At the DFT-r2SCAN level, an O interstitial defect near the Al2O3–Al0.25Ga0.75N(0001) interface (3.8 Å on the Al2O3 side of interface 1 (Ga-face Al0.25Ga0.75N(0001)/a-Al2O3), bonded to 2 Al + 1 O at charge 0 and to 3 Al at charge -2) (remark: one site in one model; the same calculation in HSE06 missed its lab check) shows a defect transition level (0/-2) above EV of Al0.25Ga0.75N of 0.91 eV.
According to DFT-r2SCAN, V_Ga near the interface of SiO2 on the polar faces of Al0.25Ga0.75N (distance into Al0.25Ga0.75N from interface 1 of 5.8 Å, interface 1 being the metal-polar (0001) face of Al0.25Ga0.75N against SiO2, neighbours 4 N) (remark: one site in one model; not converged with the cell's size; an unsure charge correction; the same calculation in HSE06 missed its lab check) has a defect transition level (-1/-2) above EV of Al0.25Ga0.75N of 1.19 eV and a defect transition level (-2/-3) above EV of Al0.25Ga0.75N of 1.64 eV.
According to TASK, an N vacancy with added O near the interface of Si3N4 on the polar faces of Al0.25Ga0.75N (depth 3.9 Å in Al0.25Ga0.75N from interface 1 between metal-polar (0001) Al0.25Ga0.75N and Si3N4) (remark: one site in one model; a metastable level in HSE06; the same calculation in HSE06 missed its lab check) has a defect transition level (+1/0) above EV of Al0.25Ga0.75N of 3.67 eV and a defect transition level (0/-1) above EV of Al0.25Ga0.75N of 3.55 eV.
At the DFT-HSE06 level, a single aluminum vacancy near the interface of fully strained Al0.25Ga0.75N on (0001)-oriented GaN (3.5 Å into Al0.25Ga0.75N from interface 2, the N-polarity (000-1) surface of GaN adjoining Al0.25Ga0.75N, 4 N first neighbours) (remark: one site in one model; the defect moves or rebonds away from this site; this method missed its lab check) shows a defect transition level (+3/0) above EV of Al0.25Ga0.75N of 1.07 eV and an E_CBM(Al0.25Ga0.75N) − ε(+3/0) of 2.64 eV.